| compound | space group | method | volume [Å³ per atom] |
|---|---|---|---|
| Zr2AgAuZn2 | P-6m2, #187 | HSE | 17.8 |
| CdZnSe2 | R3m | SevenNet-l3i5 (machine-learned potential) | 26.7 |